DFT results

r2SCAN+rVV10 predicts that the reaction F* + H* → HF(g) (recombinative desorption) at the two atoms of one dimer (C-F and C-H) on otherwise H-covered C(001)-2×1 (diamond) (surface supercell of 1.01 nm²) has a d(F–H) at the TS (bond formed) of 1.24 angstrom, a d(C–H) at the TS (bond cleaved) of 1.32 angstrom, a d(C–F) at the TS (bond cleaved) of 2.41 angstrom and a lower bound on ν‡ (imaginary mode, absolute value) of 1412 cm^-1.